DFT results

r2SCAN+rVV10 run on monoclinic CuPSe3 (#12) finished: bulk modulus K = 28 GPa
r²SCAN run on Hf4In2CN (P-3m1) finished: reflectance dip wavelength = 580 nm, dip reflectance = 50 %
r2SCAN+rVV10 run on monoclinic C15H9NO6 (#11) finished: N 2p orbital occupancy per atom = 1.9, occupied N 2p band center relative to the valence band maximum = -8.37 eV
r²SCAN run on triclinic TlPd(SO4)2 (#2) finished: magnitude of the Pd spin magnetic moment with spin-orbit coupling = 0.62 μB